Computed values

- rhombohedral CdAl₄Sb₄S (112̄0) (space group R3m, No. 160): r²SCAN+rVV10 surface energy 0.70 J/m²
- tetragonal Nd₃Ni₂Al₅ (210) (space group P4/mbm, No. 127), spin-unpolarized: r²SCAN+rVV10 surface energy 1.52 J/m²
- tetragonal ordered Ba₀.₅Ca₀.₅Te₂ (112) (space group P4/nbm, No. 125): r2SCAN surface energy 0.38 J/m²
- cubic antiperovskite Sr₃PN (210): r2SCAN (remark: may be polar) surface energy 0.74 J/m²
- rhombohedral Li₈PtO₆ (0001) (space group R3̄, No. 148): r2SCAN surface energy 0.54 J/m²
- tetragonal TlCuMnS₂ (001) (space group I4̄m2, No. 119): r2SCAN (remark: may be polar) surface energy 0.61 J/m²
- MnNi4 (space group I4/m), (231) surface: r2SCAN surface energy 2.22 J/m²
- monoclinic diyttrium trichloride (401̄) (space group C2/m, No. 12): r2SCAN surface energy 0.14 J/m²
- triclinic AgTa₂F₁₂ (101̄) (space group P1̄, No. 2): r²SCAN+rVV10 surface energy 0.26 J/m²
- orthorhombic Ti₆MnRu₅ (011) (space group Immm, No. 71), spin-unpolarized: r2SCAN surface energy 3.04 J/m²
- cubic Ca₃SbP (210) (space group Pm3̄m, No. 221): r²SCAN+rVV10 (remark: perhaps lowered by a distortion) surface energy 0.62 J/m²
- orthorhombic SbAsS₃ (001) (space group Pnma, No. 62): r²SCAN+rVV10 surface energy 0.19 J/m²
- monoclinic Ag₄CdGe₂S₇ (100) (space group Cc, No. 9): r2SCAN surface energy 0.37 J/m²
- cubic NiSn₂ (331) (space group Fm3̄m, No. 225), spin-unpolarized: r2SCAN surface energy 0.74 J/m²
- monoclinic Y₂Hf₂N₃ (001) (space group C2/m, No. 12): r2SCAN surface energy 1.80 J/m²
- Cd4TeSe3 (space group Pmm2), (100) surface: r²SCAN+rVV10 surface energy 0.44 J/m²
- tetragonal Al₂TeS₂ (101) (space group I4₁md, No. 109): r2SCAN (remark: may be polar) surface energy 0.74 J/m²
- NdP5 (space group P21/m), (100) surface: r2SCAN surface energy 0.70 J/m²
- half-Heusler LiMgAs (311): r2SCAN (remark: perhaps lowered by a distortion) surface energy 0.11 J/m²
- BiTa2O6F (space group Imma), (112) surface: r2SCAN (remark: perhaps lowered by a distortion) surface energy 0.79 J/m²
- YWC2 (space group Pnma), (101) surface: r2SCAN surface energy 1.90 J/m²
- tetragonal AgFe₂GaTe₄ (102) (space group I4̄2m, No. 121): r²SCAN+rVV10 surface energy 0.47 J/m²
- tetragonal Ga₄GeSb₂Se (102) (space group I4̄2m, No. 121): r²SCAN+rVV10 surface energy 0.70 J/m²
- CsAlO2 (space group Fd-3m), (110) surface: r2SCAN surface energy 1.05 J/m²
- cubic Hf₆Co₂₃ (110) (space group Fm3̄m, No. 225): r2SCAN surface energy 2.52 J/m²
- triclinic La₂B₄O₉ (110) (space group P1̄, No. 2): r2SCAN surface energy 0.80 J/m²
- triclinic disodium tetratellurite (101̄) (space group P1̄, No. 2): r2SCAN surface energy 0.31 J/m²
- monoclinic Cd₂Si₂SbP₃ (001) (space group C2, No. 5): r2SCAN surface energy 0.65 J/m²
- Ni2Mn3O8 (space group C2/m), (100) surface: r²SCAN+U surface energy 0.71 J/m²
- anti-rutile dititanium nitride (211): r2SCAN surface energy 2.66 J/m²
- half-Heusler LiMgSb (111): r2SCAN (remark: perhaps lowered by a distortion) surface energy 0.02 J/m²
- MnFeGa2 (space group Pmmm), (013) surface: r2SCAN surface energy 1.35 J/m²